Computed values

crystal; system; functional; remark; coadsorption energy E_coads of both reactant molecules (negative = bound) [eV]
a-Si₃N₄ (4.3 F nm⁻², 4.3 NH nm⁻²); etch step (*N)2(*NH)SiF + HF(g) + NH3(g) → (*N)(*NH)SiF2 + *NH + NH3(g) (HF breaking the Si-N back bond (to *N), with NH3 as the proton's relay), at the Si that starts bonded to F at 1.59, N at 1.69, N at 1.80 and N at 1.84 Å, whose 1.84 Å bond breaks, 1.16 nm² cell; RPBE//r2SCAN+rVV10; "not checked against measurements; one patch of a glass that a learned potential made; one site of one small amorphous model; the surface is metastable, as it has a lower form"; -0.77